First-principles data

Q: What does transition-state theory on r²SCAN+rVV10 give for the reaction O-H* + Hf(NMe2)4 → O-Hf(NMe2)3* + HNMe2 (Hf(NMe2)4 = tetrakis(dimethylamido)hafnium) at a full inhibitor layer of butylphosphonic acid (bound by BuPO3H2 + OH* → PC4H10O3* + H2O; 5.4 per nm²) on amorphous Al<sub>2</sub>O<sub>3</sub> surface bearing 7.2 OH groups per nm² (1.11 nm² supercell, gas pressure 10 Pa) (remark: not checked against measurements; from a constrained structure, not a true saddle; one patch of a glass that a learned potential made; the reference layer relaxed to a lower form; the slab has a lower form; with estimated vibrations)?
A: The log₁₀ of the Arrhenius prefactor for the surface reaction starting from the adsorbed state, in s⁻¹, at 250 °C is 9.9 and the log10 of the rate constant from the adsorbed state in s⁻¹ at 250 °C is -125.8.